rhombohedral TiSiC₂ (space group R3m); rev-vdW-DF2; average volume per atom: 12 Å³/atom
monoclinic La₂Ti₂SiO₉ (space group C2/m); HSE06 hybrid DFT; theoretical energy band gap: 4.4 eV